First-principles data

compound, space group, case, theory, remark, computed band gap [eV]
Ta3MoGa2C3, R3m, -, r²SCAN+rVV10, -, 0.00
LiH2AsO4 (lithium dihydrogen arsenate), #15, -, HSE06 hybrid DFT, -, 5.69
SnMgAgKO4, #14, -, HSEsol, -, 2.84
Ta2HfMgO8, #15, -, HSE06 hybrid DFT, -, 5.92
Cu3TmI6, #162, -, r²SCANh, 4f levels left out, 2.42
α-Cu4Ti, -, -, r2SCAN meta-GGA, -, 0.00
Cu3P (copper(I) phosphide), #221, -, HSE06 hybrid DFT, -, 1.44
Cr2W3O12, Pbcn, -, HSE06 hybrid DFT, -, 4.64
AgRhS2, R-3m, -, HSE06 hybrid DFT, -, 1.61
NiCaO3, #62, -, r²SCAN+U, -, 1.91
In8NiSe6, #58, -, r²SCAN+rVV10, -, 0.00
CO2, I-42d, -, HSE06 hybrid DFT, -, 9.97
AsPS3, #14, start: r²SCAN, GW (G0W0 from r²SCAN), -, 3.02
BaAl2Se4, Cccm, -, evGW0, -, 4.99
Al15Ti8IrO40, P1, -, HSE06 hybrid DFT, -, 2.69
InRh2H2, #139, -, r²SCAN+rVV10, -, 0.00
Na2LiGe3S6, P-1, -, HSE06 hybrid DFT, -, 2.96
K3HI2, #62, -, HSE06 hybrid DFT, -, 4.11
AgCuGaAlS4, I-4, -, r²SCAN+rVV10, -, 1.77
Al6Ba4O13, #217, -, DFT (PBEsol), -, 3.17
Zr4ThCeN8, #38, -, r2SCAN meta-GGA, -, 0.00
Ba2Na2CsH5I2, #139, -, HSE06 hybrid DFT, -, 4.13
PdCa4O6, #167, -, r2SCAN meta-GGA, -, 2.25
Mg2CdTe3, Cmc21, -, HSE06 hybrid DFT, -, 2.64
Cs3CuTi2O6, P1, -, HSE06 hybrid DFT, -, 4.37
Mo4CdHgCa2O16, #81, -, HSE06 hybrid DFT, -, 3.49
antifluorite sodium oxide, -, -, HSE06 hybrid DFT, -, 3.54
Sr3Sc2O6, I4/mmm, -, r2SCAN meta-GGA, -, 3.03
Ba2As2O7, C2/c, -, DD-r²SCANH with spin-orbit coupling, -, 7.61
pyrite-type CdS2, -, -, HSE06 hybrid DFT, -, 2.22
Zn4KP3, #166, -, HSE06 hybrid DFT, -, 1.20
Al3InN4, #8, -, HSE06 hybrid DFT, -, 3.50